Simulation summary

Task: estimate the optPBE-vdW result for V3Cr (space group P4/mmm).
Answer: volume 12.9 Å³ per atom

Task: estimate the hybrid DFT (HSE06) result for triclinic NiK4P2S8 (space group P-1, No. 2).
Answer: volume 27.1 Å³ per atom